InGaZnO₄ (amorphous, low density, 4.75 g/cm³), O atom (neighbours Ga at 1.81 Å (which has 4 O), Ga at 1.85 Å (4 O), Zn at 1.96 Å (4 O)), defect-free, quenched sample 5, 1 eV broadening, energy scale calibrated to ZnO's measured peak by r2SCAN with a full core hole (remark: not checked against measurements; a learned potential made the glass) => O K-edge absorption cross section at the 1st of 2 peaks 1.25 Mb, O K-edge absorption cross section at the 2nd of 2 peaks 0.96 Mb